Calculated properties

r2SCAN+rVV10 gives one HF molecule in GeS₂ with an amorphous structure (at one cell's lowest site, centred 3.04 Å from the nearest atom of the undisturbed glass, closest contacts H to S 2.14 Å and H to Ge 3.05 Å, at rest) (remark: a learned potential made the glass) a harmonic wavenumber of the guest with the glass held still (highest mode) of 3480 cm-1, a harmonic wavenumber of the guest with the glass held still (2nd highest mode) of 610 cm-1, a harmonic wavenumber of the guest with the glass held still (3rd highest mode) of 530 cm-1, a harmonic wavenumber of the guest with the glass held still (4th highest mode) of 150 cm-1, a harmonic wavenumber of the guest with the glass held still (5th highest mode) of 80 cm-1 and a harmonic wavenumber of the guest with the glass held still (6th highest mode) of 30 cm-1.